| formula | space group | theory | energy of mixing ΔE_mix (reference states: BaScAgSe3 and BaScAgTe3, both in space group Cmcm) [meV atom⁻¹] |
|---|---|---|---|
| AgScBaTe2Se | #63 | SG4 | -0.123 |